formula; case; method; remark; surface reaction energy for HF on the bare film, per O swapped for 2 F with H2O eliminated (negative if downhill) [eV]; ionisation energy change ΔIE from the bare film (bulk band-edge reference, two-face average) [eV]
polar o-phase (Pca21) Hf0.5Zr0.5O2 (010) film with 6 layers of metal ions and vacuum on both sides; polar axis c, Hf and Zr in alternate planes, with 2 × (O replaced by 2 F) on each face per 27 Å² cell; r2SCAN+rVV10; "not checked against measurements; the bare film is only metastable; it may have no barrier to the lower form; only metastable"; -2.718; 0.04